First-principles data

formula	space group	case	functional	workfunction [eV]
ScNiZn	Cmcm	(021) surface, no spin	r²SCAN	3.26
orthorhombic NbGaSi	Fdd2	(100) surface	r²SCAN	3.96
trigonal MgRhBi2	P-3m1	(10-11) surface	r²SCAN	4.01
cubic Pt6ZnIn	Fm-3m	(110) surface	r²SCAN	4.82
tetragonal ordered Ta0.125Nb0.875	I4/mmm	(103) surface	r²SCAN	3.76
C54 titanium digermanide	Fddd	(010) surface	LDA	4.77
YNi2Ga	Pnma	(201) surface, no spin	r2SCAN+rVV10	3.78
rhombohedral Mg3Ag4In	R-3m	(11-20) surface	r²SCAN	4.24
MgPd5Sb	P4/mmm	(100) surface	r²SCAN	4.51
orthorhombic La4ZnTe3	Cmmm	(201) surface	r2SCAN+rVV10	3.01
inverse perovskite Ba3PbO	Pm-3m	(211) surface	r2SCAN+rVV10	2.18
Hf3InN	Cmcm	(041) surface	PBEsol	4.28
tetragonal Hf3Ge2	P4/mbm	(201) surface	r²SCAN	4.28
rhombohedral Lu3Pd4	R-3	(14-50) surface	r2SCAN+rVV10	3.83
tetragonal SrAgSn3	I4mm	(110) surface	r2SCAN+rVV10	3.70
cubic Ti4Hg2N	Fd-3m	(110) surface	r2SCAN+rVV10	3.80